## [GeF4(OH)(H2O)]⁻ anion in water, octahedral, singlet
ωB97M-V/SMD//B3LYP-D4 with no outer waters results
WBI_min(Ge–F): 0.51
largest Ge–F Wiberg bond order: 0.54
Wiberg bond order of the Ge–hydroxide bond: 0.67
Wiberg bond index for Ge–O(aqua): 0.31

## amorphous InGaZnO4 with 6.9 OH groups per square nanometer, reaction O-H* + ZnEt2 → O-ZnEt* + C2H6 (first ligand exchange), 1.16 nm² cell
ωB97M-V//r2SCAN+rVV10 results
remark: r2SCAN+rVV10 missed its lab check on barriers; one patch of a glass that a learned potential made
Ea (relative to the adsorbed state): 0.71 eV
ΔE‡ measured from the infinitely separated reactants: -0.57 eV
backward barrier from the adsorbed products: 1.25 eV
overall kinetic barrier for reaction and desorption (largest cumulative climb between any state and a later one): 0.71 eV